Calculated properties

Formula, Symmetry, Theory, Remark, Formation energy per atom [eV/atom], lab value
Ba2BiO6Ta, "C2/m, #12", DFT-r2SCAN, -, -2.81, -
Ba6BiGaSb, "P-6, #174", SevenNet-0 (machine-learned potential), -, -0.78, -
BaSrPb2Se4, P2/m, optB88-vdW, -, -1.50, -
Au4K4SiSn, "C2, #5", DFT-HSE06, doubtful: it includes the strain energy of another functional's geometry, -0.22, -
LaLiCu2Ni2, P-3m1, DFT-PBEsol, -, -0.06, -
CdHg3Se8Zn4, "P3m1, #156", MACE-MPA-0 (machine-learned potential), -, -0.49, -
CeGaO3, "R-3c, #167", SevenNet-l3i5 (machine-learned potential), -, -2.56, -
Ga3In3P2Sb4, "Cm, #8", DFT-r2SCAN, -, -0.24, -
MnSc4Se8Zn, "F-43m, #216", DFT-r2SCAN, -, -1.67, -
Bi2CdGe2, "I4/mmm, #139", DFT-r2SCAN, -, 0.30, -
Hg3MgSe3Te, "Amm2, #38", DFT (LDA), doubtful: it includes the strain energy of another functional's geometry, -0.42, -
CrRbSe2, "C2/c, #15", SevenNet-0 (machine-learned potential), -, -0.84, -
NbMo2Se2Te4, P3m1, DFT-HSE06, doubtful: it includes the strain energy of another functional's geometry, -0.54, -
HgO4W, "Cmcm, #63", DFT-PBEsol, -, -1.55, HgO4W (C2/c): formation enthalpy -937 kJ/mol (298 K)
CuO4Y2, "I4/mmm, #139", DFT-r2SCAN, doubtful: it includes the strain energy of another functional's geometry, -3.00, -
Pb4SSeTe2, "C2/m, #12", SevenNet-0 (machine-learned potential), -, -0.49, -
CdRb4Sn2Zn, "C2/m, #12", DFT-PBEsol, -, -0.17, -
Ag2Co2CuIr, "C2/m, #12", DFT-r2SCAN, -, 0.31, -
Rb5CuAs2, R-3m, MACE-MPA-0 (machine-learned potential), -, -0.28, -
Ir5Ga3, Cmmm, DFT-PBEsol, -, -0.21, -
BaGd2Se3, "P-3m1, #164", PET-OMat-S (machine-learned potential), not the ground state, -1.89, -
Hf3Rh4V, "I4/mmm, #139", DFT-r2SCAN, doubtful, -0.76, -
Cd3HgSe2Te2, "P3m1, #156", MS0, -, -0.46, -
HgMnSSe, "Cm, #8", DFT-r2SCAN, -, -0.60, -